Simulation summary

When O interstitial close to the Si(001)/Si₂N₂O interface (interface 2, 0.6 Å deep in Si, 2 bonded Si neighbours when charged 0, 2 when charged -2) is calculated with HSE06 (remark: one site in one model; the defect moves or rebonds away from this site), the net spin moment (charge state -1) is 1 μB, the length of the O atom's shortest bond, to Si (charge state -1) is 1.662 Å, the intrinsic atomic orbital (IAO) charge of the O atom (charge state -1) is -0.92 e and the largest Hirshfeld spin of one atom, on Si (charge state -1) is 0.48 μB.
When near-interfacial In_i defect in an a-Al₂O₃/a-InGa₃Zn₂O₈ stack (1.0 Å into the amorphous Al2O3 from interface 1, bonded to 4 O at charge +3) is calculated with HSE06 (remark: one site in one model; the defect moves or rebonds away from this site), the net spin moment (charge state +3) is 0.00 μB, the length of the In atom's shortest bond, to O (charge state +3) is 2.032 Å and the intrinsic atomic orbital (IAO) charge of the In atom (charge state +3) is 1.34 e.